Simulation summary

TaInMg2O6 (R3) by DFT-r2SCAN → max. longitudinal piezo coefficient e 0.66 C/m2, max. longitudinal piezo coefficient d 4.7 pC/N, maximum piezoelectric strain constant in shear 9.8 pC/N, hydrostatic d coefficient magnitude 1.4 pC/N, highest longitudinal piezoelectric coefficient g 34.4 mV m/N, largest electromechanical coupling k_t² 1.1 %
half-Heusler SnPtTi (F-43m) by DFT-r2SCAN → max. longitudinal piezo coefficient e 0.61 C/m2, max. longitudinal piezo coefficient d 4.2 pC/N, maximum piezoelectric strain constant in shear 7.2 pC/N, hydrostatic d coefficient magnitude 0.0 pC/N, highest longitudinal piezoelectric coefficient g 19.4 mV m/N, largest electromechanical coupling k_t² 0.7 %
TiSrTeO6 (P312) by DFT-r2SCAN → max. longitudinal piezo coefficient e 0.01 C/m2, max. longitudinal piezo coefficient d 0.2 pC/N, maximum piezoelectric strain constant in shear 1.3 pC/N, hydrostatic d coefficient magnitude 0.0 pC/N, highest longitudinal piezoelectric coefficient g 1.2 mV m/N, largest electromechanical coupling k_t² 0.0 %
Ga5As2PS3 (Pmm2) by DFT-r2SCAN → max. longitudinal piezo coefficient e 0.28 C/m2, max. longitudinal piezo coefficient d 2.9 pC/N, maximum piezoelectric strain constant in shear 6.3 pC/N, hydrostatic d coefficient magnitude 0.5 pC/N, highest longitudinal piezoelectric coefficient g 27.8 mV m/N, largest electromechanical coupling k_t² 0.6 %
cation-ordered rock-salt NbLi3O4 by DFT-r2SCAN → max. longitudinal piezo coefficient e 0.06 C/m2, max. longitudinal piezo coefficient d 0.3 pC/N, maximum piezoelectric strain constant in shear 0.5 pC/N, hydrostatic d coefficient magnitude 0.0 pC/N, highest longitudinal piezoelectric coefficient g 2.0 mV m/N, largest electromechanical coupling k_t² 0.0 %
Sb2O9S2 (P41212) by DFT-r2SCAN → max. longitudinal piezo coefficient e 0.00 C/m2, max. longitudinal piezo coefficient d 0.0 pC/N, maximum piezoelectric strain constant in shear 18.8 pC/N, hydrostatic d coefficient magnitude 0.0 pC/N, highest longitudinal piezoelectric coefficient g 0.0 mV m/N, largest electromechanical coupling k_t² 0.0 %
Sc5CuSe8 (F-43m) by DFT-r2SCAN → max. longitudinal piezo coefficient e 0.04 C/m2, max. longitudinal piezo coefficient d 0.7 pC/N, maximum piezoelectric strain constant in shear 1.1 pC/N, hydrostatic d coefficient magnitude 0.0 pC/N, highest longitudinal piezoelectric coefficient g 4.9 mV m/N, largest electromechanical coupling k_t² 0.0 %
Pt2NaSe3 (P63mc) by DFT-r2SCAN → max. longitudinal piezo coefficient e 0.04 C/m2, max. longitudinal piezo coefficient d 2.5 pC/N, maximum piezoelectric strain constant in shear 6.8 pC/N, hydrostatic d coefficient magnitude 0.8 pC/N, highest longitudinal piezoelectric coefficient g 19.7 mV m/N, largest electromechanical coupling k_t² 0.0 %
FeNi3Se4 (P-43m) by r2SCAN+U and HSE06 → max. longitudinal piezo coefficient e 0.39 C/m2, max. longitudinal piezo coefficient d 12.2 pC/N, maximum piezoelectric strain constant in shear 19.5 pC/N, hydrostatic d coefficient magnitude 1.7 pC/N, highest longitudinal piezoelectric coefficient g 125 mV m/N, largest electromechanical coupling k_t² 3.2 %
La3WO9B (P63) by DFT-r2SCAN → max. longitudinal piezo coefficient e 2.78 C/m2, highest longitudinal piezoelectric coefficient g 79.9 mV m/N
Al3GaN4 (Cm) by DFT-r2SCAN → max. longitudinal piezo coefficient e 1.24 C/m2, max. longitudinal piezo coefficient d 4.1 pC/N, maximum piezoelectric strain constant in shear 5.2 pC/N, hydrostatic d coefficient magnitude 0.5 pC/N, highest longitudinal piezoelectric coefficient g 45.0 mV m/N, largest electromechanical coupling k_t² 4.5 %
BaO3 (Aea2) by DFT-r2SCAN → max. longitudinal piezo coefficient e 0.60 C/m2, max. longitudinal piezo coefficient d 12.5 pC/N, maximum piezoelectric strain constant in shear 20.1 pC/N, hydrostatic d coefficient magnitude 7.0 pC/N, highest longitudinal piezoelectric coefficient g 167 mV m/N, largest electromechanical coupling k_t² 7.0 %
CdBeGe2As4 (I-4) by DFT-r2SCAN → max. longitudinal piezo coefficient e 0.13 C/m2, max. longitudinal piezo coefficient d 1.3 pC/N, maximum piezoelectric strain constant in shear 3.6 pC/N, hydrostatic d coefficient magnitude 0.0 pC/N, highest longitudinal piezoelectric coefficient g 10.0 mV m/N, largest electromechanical coupling k_t² 0.1 %
GaPSeS3 (P1) by DFT-r2SCAN → max. longitudinal piezo coefficient e 0.11 C/m2, max. longitudinal piezo coefficient d 2.3 pC/N, maximum piezoelectric strain constant in shear 8.2 pC/N, hydrostatic d coefficient magnitude 2.0 pC/N, highest longitudinal piezoelectric coefficient g 33.1 mV m/N, largest electromechanical coupling k_t² 0.3 %
Au2SrGeS4 (I222) by r2SCAN+rVV10 and r2SCAN → max. longitudinal piezo coefficient e 0.55 C/m2, hydrostatic d coefficient magnitude 0.0 pC/N, highest longitudinal piezoelectric coefficient g 240 mV m/N, largest electromechanical coupling k_t² 5.0 %, square of the largest thickness-shear coupling factor k 28.9 %, maximum e31,f of a clamped film 1.11 C/m2
K3NbO8 (I-42m) by DFT-r2SCAN → max. longitudinal piezo coefficient e 0.38 C/m2, max. longitudinal piezo coefficient d 12.5 pC/N, hydrostatic d coefficient magnitude 0.0 pC/N, highest longitudinal piezoelectric coefficient g 136 mV m/N, maximum e31,f of a clamped film 0.88 C/m2
FeCuSe2 (P-42m) by r2SCAN and PBEsol+U → max. longitudinal piezo coefficient e 0.15 C/m2, max. longitudinal piezo coefficient d 3.1 pC/N, maximum piezoelectric strain constant in shear 9.7 pC/N, hydrostatic d coefficient magnitude 0.0 pC/N, highest longitudinal piezoelectric coefficient g 18.7 mV m/N, largest electromechanical coupling k_t² 0.2 %
Gd4Na5Si4O16F (I-4) by r2SCAN and HSE06 → max. longitudinal piezo coefficient e 0.16 C/m2, max. longitudinal piezo coefficient d 1.8 pC/N, maximum piezoelectric strain constant in shear 7.1 pC/N, hydrostatic d coefficient magnitude 0.0 pC/N, highest longitudinal piezoelectric coefficient g 17.3 mV m/N, largest electromechanical coupling k_t² 0.1 %
CdAsP (I212121) by DFT-r2SCAN → max. longitudinal piezo coefficient e 0.16 C/m2, max. longitudinal piezo coefficient d 2.5 pC/N, maximum piezoelectric strain constant in shear 13.7 pC/N, hydrostatic d coefficient magnitude 0.0 pC/N, highest longitudinal piezoelectric coefficient g 17.8 mV m/N, largest electromechanical coupling k_t² 0.2 %
Y2Mo3O12 (P-421m) by DFT-r2SCAN → max. longitudinal piezo coefficient e 0.13 C/m2, max. longitudinal piezo coefficient d 2.1 pC/N, maximum piezoelectric strain constant in shear 5.4 pC/N, hydrostatic d coefficient magnitude 0.0 pC/N, highest longitudinal piezoelectric coefficient g 28.9 mV m/N, largest electromechanical coupling k_t² 0.2 %
Zr3O3N2 (Cmc21) by DFT-r2SCAN → max. longitudinal piezo coefficient e 0.65 C/m2, max. longitudinal piezo coefficient d 2.2 pC/N, maximum piezoelectric strain constant in shear 3.2 pC/N, hydrostatic d coefficient magnitude 2.6 pC/N, highest longitudinal piezoelectric coefficient g 12.6 mV m/N, largest electromechanical coupling k_t² 0.7 %
Cd4MgSe5 (R3m) by r2SCAN+rVV10 and r2SCAN → max. longitudinal piezo coefficient e 0.27 C/m2, max. longitudinal piezo coefficient d 6.0 pC/N, maximum piezoelectric strain constant in shear 10.2 pC/N, hydrostatic d coefficient magnitude 0.1 pC/N, highest longitudinal piezoelectric coefficient g 73.7 mV m/N, largest electromechanical coupling k_t² 1.1 %
TiBiSbO6 (P312) by DFT-r2SCAN → max. longitudinal piezo coefficient e 0.37 C/m2, max. longitudinal piezo coefficient d 4.5 pC/N, maximum piezoelectric strain constant in shear 13.6 pC/N, hydrostatic d coefficient magnitude 0.0 pC/N, highest longitudinal piezoelectric coefficient g 12.6 mV m/N, largest electromechanical coupling k_t² 0.1 %
BaMg2Al2N4 (Cm) by DFT-r2SCAN → max. longitudinal piezo coefficient e 0.25 C/m2, max. longitudinal piezo coefficient d 1.1 pC/N, maximum piezoelectric strain constant in shear 2.0 pC/N, hydrostatic d coefficient magnitude 0.8 pC/N, highest longitudinal piezoelectric coefficient g 8.4 mV m/N, largest electromechanical coupling k_t² 0.2 %
SnP2Se3S3 (R3) by r2SCAN+rVV10 and r2SCAN → max. longitudinal piezo coefficient e 0.12 C/m2, max. longitudinal piezo coefficient d 2.3 pC/N, maximum piezoelectric strain constant in shear 10.2 pC/N, hydrostatic d coefficient magnitude 1.1 pC/N, highest longitudinal piezoelectric coefficient g 43.6 mV m/N, largest electromechanical coupling k_t² 0.3 %
Al5As3S3 (Pmm2) by DFT-r2SCAN → max. longitudinal piezo coefficient e 0.17 C/m2, max. longitudinal piezo coefficient d 2.9 pC/N, maximum piezoelectric strain constant in shear 7.3 pC/N, hydrostatic d coefficient magnitude 0.1 pC/N, highest longitudinal piezoelectric coefficient g 39.5 mV m/N, largest electromechanical coupling k_t² 0.4 %
Al2ZnSeS3 (P1) by DFT-r2SCAN → max. longitudinal piezo coefficient e 0.20 C/m2, max. longitudinal piezo coefficient d 2.1 pC/N, maximum piezoelectric strain constant in shear 3.5 pC/N, hydrostatic d coefficient magnitude 0.3 pC/N, highest longitudinal piezoelectric coefficient g 32.0 mV m/N, largest electromechanical coupling k_t² 0.5 %
Cu3PSe4 (Pmn21) by DFT-r2SCAN → max. longitudinal piezo coefficient e 0.08 C/m2, max. longitudinal piezo coefficient d 1.0 pC/N, maximum piezoelectric strain constant in shear 2.4 pC/N, hydrostatic d coefficient magnitude 0.1 pC/N, highest longitudinal piezoelectric coefficient g 8.6 mV m/N, largest electromechanical coupling k_t² 0.0 %
TaNiO4 (I41md) by r2SCAN+U and HSE06 → max. longitudinal piezo coefficient e 1.63 C/m2, max. longitudinal piezo coefficient d 4.0 pC/N, maximum piezoelectric strain constant in shear 3.1 pC/N, hydrostatic d coefficient magnitude 4.8 pC/N, highest longitudinal piezoelectric coefficient g 16.1 mV m/N, largest electromechanical coupling k_t² 2.8 %
BPS4 (I222) by r2SCAN+rVV10 and r2SCAN → max. longitudinal piezo coefficient e 0.00 C/m2, hydrostatic d coefficient magnitude 0.0 pC/N, largest electromechanical coupling k_t² 0.0 %, square of the largest thickness-shear coupling factor k 0.3 %, maximum e31,f of a clamped film 0.07 C/m2, highest figure of merit for piezoelectric energy harvesting 0.1 GPa
InZnON (Pca21) by DFT-r2SCAN → max. longitudinal piezo coefficient e 1.37 C/m2, max. longitudinal piezo coefficient d 12.5 pC/N, maximum piezoelectric strain constant in shear 16.4 pC/N, hydrostatic d coefficient magnitude 1.1 pC/N, highest longitudinal piezoelectric coefficient g 84.7 mV m/N, largest electromechanical coupling k_t² 7.1 %
CsIO3 (Pmn21) by DFT-r2SCAN → max. longitudinal piezo coefficient e 0.72 C/m2, max. longitudinal piezo coefficient d 23.9 pC/N, maximum piezoelectric strain constant in shear 42.9 pC/N, hydrostatic d coefficient magnitude 16.0 pC/N, highest longitudinal piezoelectric coefficient g 323 mV m/N, largest electromechanical coupling k_t² 19.6 %